DFT results

formula, symmetry, case, functional, remark, result, expt.
zinc blende cadmium sulfide, "F-43m, #216", +2% axial strain in the [111] direction, GW (G₀W₀@LDA), -, calculated E_g^dir 1.951 eV, "unstrained CdS (sphalerite, F-43m): band gap 2.42 eV (298 K)"
VO2, I4/m, at 15 GPa, PBE, "doubtful: the average over energy may be far from the value at the Fermi level itself, and can even change the other way", density of states within about 0.4 eV of the Fermi energy 0.443 states/eV per atom; spin polarisation near the Fermi level 74.90 %, -
CsLaMoO5 (cesium lanthanum molybdenum oxide), "P4/nmm, #129", -, PET-MAD-S 1.6 (machine-learned potential), -, cell volume per atom 18.9 A^3/atom, -
AsBi3Ca2Mg4, "Cm, #8", -, LDA, -, cell volume per atom 27.1 A^3/atom, -